First-principles data

vdW-DF3-opt2 predicts that La$_2$OTe$_4$ (space group No. 38) has a net spin moment of 0.00 μB/atom.
r2SCAN predicts that the (1 1 0) AlCsSeS surface (space group No. 14) has a surface formation energy of 0.14 J/m².
PBEsol gives In$_2$Au$_3$Pr (space group No. 194) (remark: 4f levels left out) a theoretical bandgap of 0.00 eV.
r2SCAN predicts that the (0 0 1) Mg$_2$SrO$_3$ surface (space group No. 71) has a surface formation energy of 1.17 J/m².
HSE06+D3 gives WSe$_2$ (space group No. 194) a clamped-ion dielectric permittivity ε(∞) of 12.21, a wavenumber of the lowest optical phonon at the Γ point of 32 cm-1 and a wavenumber of the highest vibrational mode at the Brillouin zone center with TO–LO splitting of 329 cm-1.
HISS gives Be$_2$CuBS$_4$ (space group No. 82) a theoretical electronic band gap at the HISS level of 3.53 eV and a theoretical excess of the smallest direct bandgap over the fundamental bandgap at the HISS level of 0.00 eV.
r2SCAN predicts that the (1 0 1) BeMgSiO$_4$ surface (space group No. 62) has a surface formation energy of 1.15 J/m².
Boltzmann equation in r²SCAN predicts that PtSbAs (space group P213) (temperature: 300) has a BTE-calculated mean phonon thermal conductivity κ$_{ph}$ at 300 K using the r²SCAN functional of 18.06 W/(m·K), a lattice thermal conductivity along the least conductive direction at 300 K (BTE, r2SCAN) of 18.06 W/(m·K), a κ$_{ph}$ anisotropy ratio (max/min, 300 K, r2SCAN-BTE) of 1.00, an average relative linewidth ⟨Γ/ω⟩ at 300 K from the r2SCAN phonon Boltzmann equation of 0.29 % and a r2SCAN BTE coherent share of κ$_{lat}$ at 300 K of 0.29 %.
r2SCAN predicts that Zn$_2$CdK$_2$GeTe$_6$ (space group No. 15) has a net spin moment of 0.00 μB/atom.
r²SCAN+U gives Tl2VO3 (space group Pnma) a bulk modulus of 21 GPa.
r2SCAN predicts that SiB$_4$P$_3$ (space group No. 215) has a heat of formation of -0.24 eV per atom.
Experimentally, C (diamond, Fd-3m) has a thermal conductivity of 2000 W/(m K). Boltzmann equation in r²SCAN+rVV10 predicts that C (space group No. 71) has a r2SCAN BTE coherent share of κ$_{lat}$ at 300 K of 0.20 %, an average relative linewidth ⟨Γ/ω⟩ at 300 K from the r2SCAN phonon Boltzmann equation of 0.13 % and an average κ$_{lat}$ (r2SCAN+vdW, 300 K) of 88.0 W/(m·K).
r²SCAN+rVV10 gives V$_2$MnK$_2$O$_7$ (space group No. 136) a cell volume per atom of 16.5 Å3/atom.
r²SCAN+rVV10 gives the (12$\bar{3}$2) TaCsBr$_6$ surface (space group No. 148) a surface formation energy of 0.20 J/m².
r2SCAN predicts that RhAlSr$_2$O$_6$ (space group No. 8) has a heat of formation of -2.41 eV per atom.
HSE06 predicts that Si$_7$Se$_{12}$S$_2$ (space group No. 82) has a static dielectric constant of 3.7.
In experiments on Ga2O3 (β, C2/m), the smallest direct gap is 4.9 eV (ARPES). HSE06 gives Ga$_2$O$_3$ (space group No. 148) a theoretical smallest valence-to-conduction band separation at the same k-point of 4.35 eV.
r2SCAN gives MnIr$_2$Si (space group No. 139) a heat of formation of -0.54 eV per atom.
r2SCAN gives Pd$_2$B (space group No. 60) (spin-orbit: if heavy) a r2SCAN electron-phonon resistivity at 300 K in the lowest-resistivity direction, including any SOC correction of 10.05 μΩ-cm, a resistivity along the most resistive direction divided by that along the least resistive (r²SCAN, any spin-orbit correction included) of 2.13, a phonon contribution to the electrical resistivity at 77 K (Ziman formula) of 2.71 μΩ-cm, a phonon-limited TCR at 300 K (r2SCAN, including any SOC correction) of 0.371 % per K, a τ$_{Drude}$ (300 K, r2SCAN, SOC-corrected where applicable) of 13.3 fs and a r²SCAN intraband plasma frequency with spin-orbit coupling correction, if any of 5.02 eV.
r2SCAN predicts that the (10$\bar{1}$1) YLaCS surface (space group No. 160) has a surface formation energy of 1.15 J/m².
HSE06 gives Au$_3$Ge$_5$P$_6$ (space group No. 217) a theoretical smallest valence-to-conduction band separation at the same k-point of 0.86 eV.
a fit to the RPA's screening (on r²SCAN's bands) predicts that rutile HfO2 (space group P42/mnm) has a range-separation parameter of 1.45 Å⁻¹.
r2SCAN gives ErSi (space group No. 62) a heat of formation of -0.90 eV per atom.
r2SCAN predicts that PtNi$_3$Si$_4$ (space group No. 11) has a ħω_p (r²SCAN) of 4.60 eV, a r2SCAN square-wire resistivity ρ (w = 8 nm, T = 300 K) of 22.7 μΩ-cm, a phonon-limited resistivity at 77 K from the Ziman formula (r2SCAN) of 2.22 μΩ-cm, a Drude relaxation time at 300 K (r2SCAN) of 13.9 fs, a phonon-limited (1/ρ)(dρ/dT) at T = 300 K from r2SCAN of 0.380 % per K and an electrical resistivity anisotropy ratio (max/min) of 1.70.
r2SCAN predicts that In$_4$Na$_{12}$K$_4$GeTe$_{12}$ (space group No. 197) has a cell volume per atom of 32.4 Å3/atom.
r2SCAN predicts that NiInCr4S8 (space group F-43m) has a Λ at κ$_{cum}$/κ$_L$ = 0.5 (r2SCAN phonon BTE, 300 K) of 106.8 nm and a 4-phonon to total scattering rate ratio for heat-carrying modes (phonon BTE, r2SCAN, 300 K) of 7.0 %.
Boltzmann equation in the hybrid HSE06 predicts that FeCrO3 (space group R-3) has a wave-like tunneling fraction of κ$_L$ at 300 K from the Boltzmann transport equation with HSE06 of 2.16 % and an average fractional linewidth Γ/ω at T = 300 K from the HSE06 phonon BTE of 1.31 %.
HSE06+D3 gives Ta$_2$CuHS$_4$ (space group No. 51) a heat of formation of -0.99 eV per atom.
r²SCAN+rVV10 gives Fe2VSe3 (space group P21/m) a density ρ of 5.48 g/cm3, a decomposition energy ΔE$_d$ (compound minus competing phases) of 41 meV atom⁻¹ and a cohesive energy of 4.40 eV per atom.
r²SCAN with spin-orbit coupling predicts that AgLaCaSeS$_2$ (space group No. 62) has a signed inversion gap at the r2SCAN level (positive if normal, negative if inverted) of 1.99 eV.
Meep, on r²SCAN with the gap of HSE06 gives Y2IrAlH12 (space group R3m) (gap: HSE06, wavelength: 193, period: 100, width: 30, height: 150) a wire grid polarizer contrast ratio at 193 nm of 33.1 dB and a wire grid polarizer transmission (193 nm) of 27 %.
r2SCAN predicts that Ca5Ga6O14 (space group Cmc21) has a cell volume per atom of 13.6 Å3/atom.